Relaxed structures from a DFT study of WF6 adsorbed on GaN(0001), with H on three in four of the top Ga atoms

They can include metastable forms and reference structures, such as a clean host or a free molecule. Learned potentials proposed many of the starting structures, and made any amorphous part.

A slab (F6Ga48H18N48W), relaxed in r2SCAN+rVV10 with the first 57 atoms held:
121
Lattice="11.0056 0 0 -5.5028 9.5311 0 0 0 32" pbc="T T F"
H 1.828 0.011 5
H -0.904 1.589 5
H 1.828 3.166 5
H 7.331 3.188 5
H 4.598 4.766 5
H 7.331 6.343 5
H 1.828 6.365 5
H -0.904 7.943 5
H 1.828 9.52 5
N 7.339 0.003 6.02
N 4.586 1.589 5.953
N 10.085 1.589 6.02
N 1.836 3.18 6.02
N 7.339 3.174 6.02
N -0.917 4.766 5.953
N 4.582 4.766 6.02
N -3.667 6.357 6.02
N 1.836 6.351 6.02
N -0.921 7.943 6.02
N 4.586 7.943 5.953
N -3.667 9.528 6.02
Ga 3.708 0.068 6.603
Ga 0.917 1.589 6.64
Ga 6.341 1.589 6.603
Ga 3.708 3.109 6.603
Ga -1.795 3.245 6.603
Ga 0.839 4.766 6.603
Ga 6.42 4.766 6.64
Ga -1.795 6.286 6.603
Ga 3.708 6.422 6.603
Ga 0.917 7.943 6.64
Ga 6.341 7.943 6.603
Ga 3.708 9.463 6.603
N 3.668 0 8.559
N 9.171 0 8.559
N 0.917 1.589 8.559
N 6.42 1.589 8.559
N -1.834 3.177 8.559
N 3.668 3.177 8.559
N 0.917 4.766 8.559
N 6.42 4.766 8.559
N -1.834 6.354 8.559
N 3.668 6.354 8.559
N -4.586 7.943 8.559
N 0.917 7.943 8.559
Ga 1.834 0 9.197
Ga 7.337 0 9.197
Ga -0.917 1.589 9.197
Ga 4.586 1.589 9.197
Ga 1.834 3.177 9.197
Ga 7.337 3.177 9.197
Ga -0.917 4.766 9.197
Ga 4.586 4.766 9.197
Ga -3.668 6.354 9.197
Ga 1.834 6.354 9.197
Ga -0.917 7.943 9.197
Ga 4.586 7.943 9.197
N 1.832 0.012 11.137
N 7.333 0.004 11.135
N -0.91 1.592 11.133
N 4.587 1.597 11.138
N 1.84 3.172 11.138
N 7.331 3.174 11.136
N -0.909 4.752 11.143
N 4.589 4.757 11.138
N 7.326 6.346 11.138
N 1.832 6.355 11.135
N -0.907 7.959 11.142
N 4.584 7.943 11.17
Ga -1.829 6.354 11.695
Ga 3.662 0.033 11.791
Ga 9.154 0.035 11.778
Ga 0.918 1.601 11.828
Ga 6.41 1.589 11.824
Ga 3.669 3.171 11.832
Ga 9.156 3.156 11.79
Ga 6.409 4.742 11.805
Ga 0.942 4.756 11.793
Ga 3.656 6.319 11.779
Ga 0.942 7.947 11.799
Ga -4.562 7.958 11.757
N -1.83 6.357 13.647
N 3.652 0.014 13.734
N 9.162 0.025 13.738
N 0.921 1.591 13.74
N 6.424 1.587 13.738
N 9.165 3.163 13.734
N 0.931 4.773 13.74
N 6.422 4.755 13.747
N 3.648 6.334 13.74
N 0.925 7.943 13.744
N 3.674 3.186 13.751
N -4.568 7.942 13.759
Ga 4.563 7.944 14.019
Ga -0.91 4.75 14.142
Ga -0.919 7.963 14.146
Ga 7.349 6.327 14.232
Ga 1.838 0.05 14.5
Ga 7.32 0.023 14.498
Ga -0.886 1.598 14.495
Ga 4.6 1.609 14.49
Ga 7.333 3.149 14.491
Ga 1.851 3.165 14.494
Ga 4.583 4.746 14.502
Ga 1.819 6.356 14.501
H -3.17 6.346 15.923
H 4.584 1.544 16.037
H 10.08 1.59 16.042
H 1.8 3.203 16.041
H 7.361 3.184 16.036
H 4.628 4.849 16.047
H 1.807 6.369 16.05
H -3.685 9.499 16.042
H 1.848 9.492 16.044
F -1.223 5.122 16.13
F -1.226 7.592 16.134
W -2.078 6.353 17.422
F 7.596 5.157 17.816
F -3.431 7.54 17.796
F -1.133 5.188 18.491
F -1.17 7.539 18.5

A slab (F6Ga48H18N48W), relaxed in r2SCAN+rVV10 with the first 57 atoms held:
121
Lattice="11.0056 0 0 -5.5028 9.5311 0 0 0 32" pbc="T T F"
H 1.828 0.011 5
H -0.904 1.589 5
H 1.828 3.166 5
H 7.331 3.188 5
H 4.598 4.766 5
H 7.331 6.343 5
H 1.828 6.365 5
H -0.904 7.943 5
H 1.828 9.52 5
N 7.339 0.003 6.02
N 4.586 1.589 5.953
N 10.085 1.589 6.02
N 1.836 3.18 6.02
N 7.339 3.174 6.02
N -0.917 4.766 5.953
N 4.582 4.766 6.02
N -3.667 6.357 6.02
N 1.836 6.351 6.02
N -0.921 7.943 6.02
N 4.586 7.943 5.953
N -3.667 9.528 6.02
Ga 3.708 0.068 6.603
Ga 0.917 1.589 6.64
Ga 6.341 1.589 6.603
Ga 3.708 3.109 6.603
Ga -1.795 3.245 6.603
Ga 0.839 4.766 6.603
Ga 6.42 4.766 6.64
Ga -1.795 6.286 6.603
Ga 3.708 6.422 6.603
Ga 0.917 7.943 6.64
Ga 6.341 7.943 6.603
Ga 3.708 9.463 6.603
N 3.668 0 8.559
N 9.171 0 8.559
N 0.917 1.589 8.559
N 6.42 1.589 8.559
N -1.834 3.177 8.559
N 3.668 3.177 8.559
N 0.917 4.766 8.559
N 6.42 4.766 8.559
N -1.834 6.354 8.559
N 3.668 6.354 8.559
N -4.586 7.943 8.559
N 0.917 7.943 8.559
Ga 1.834 0 9.197
Ga 7.337 0 9.197
Ga -0.917 1.589 9.197
Ga 4.586 1.589 9.197
Ga 1.834 3.177 9.197
Ga 7.337 3.177 9.197
Ga -0.917 4.766 9.197
Ga 4.586 4.766 9.197
Ga -3.668 6.354 9.197
Ga 1.834 6.354 9.197
Ga -0.917 7.943 9.197
Ga 4.586 7.943 9.197
N 1.845 0.019 11.131
N -0.91 1.58 11.145
N 4.587 1.59 11.132
N 1.835 3.171 11.137
N 4.587 4.76 11.138
N 7.337 6.348 11.126
N 1.833 6.356 11.132
N -0.908 7.944 11.137
N 4.566 7.94 11.133
N 1.836 9.527 11.137
N 7.33 3.183 11.163
N -0.917 4.771 11.173
Ga -4.59 7.951 11.704
Ga 3.69 0.004 11.794
Ga 9.162 0 11.812
Ga 0.92 1.598 11.818
Ga 6.404 1.562 11.787
Ga 3.67 3.168 11.816
Ga 9.177 3.154 11.754
Ga 0.955 4.766 11.784
Ga 6.401 4.789 11.801
Ga 3.658 6.337 11.796
Ga -1.849 6.389 11.783
Ga 0.926 7.94 11.823
N -4.59 7.955 13.606
N 6.417 1.576 13.733
N 3.659 3.167 13.725
N 0.935 4.763 13.744
N 3.661 6.328 13.73
N 0.932 7.946 13.732
N -1.809 9.525 13.728
N 0.917 1.582 13.765
N 9.179 3.157 13.764
N 6.417 4.8 13.775
N -1.862 6.381 13.764
N 3.677 9.526 13.763
Ga -0.909 4.788 14.044
Ga 7.312 3.177 14.128
Ga 4.601 7.911 14.209
Ga -3.649 9.506 14.207
Ga -3.709 6.43 14.439
Ga -0.891 1.546 14.526
Ga 4.567 1.6 14.481
Ga 1.856 3.164 14.503
Ga 4.54 4.737 14.491
Ga 1.836 6.379 14.495
Ga -0.87 7.969 14.493
Ga 1.834 9.512 14.491
H 7.345 0.057 16.039
H 4.607 1.585 16.029
H 1.815 3.177 16.048
H 4.57 4.678 16.029
H 1.842 6.351 16.041
F 5.114 7.594 16.044
H -0.848 7.917 16.03
H 10.068 1.614 16.07
F -3.644 8.932 16.05
H 7.183 2.628 16.273
H 7.302 3.375 16.355
F -3.077 5.501 16.833
W -4.092 7.137 17.049
F 5.775 5.94 17.814
F -2.526 7.609 17.848
F 6.093 8.461 18.075
